Computed values

Crystal & Case & Theory & Remark & Integral adsorption energy per NH$_3$, starting from the uncovered film (negative for exothermic uptake) [eV] \\
\hline
unsupported 6-cation-layer HfO$_2$ (100) slab cleaved from the antipolar Pbca phase & orientation given for a 10.0 × 5.2 × 5.0 Å bulk cell, each surface carrying 1 adsorbed NH$_3$ per 26 Å² & r²SCAN+rVV10 & not checked against measurements; the bare film is only metastable & -1.769 \\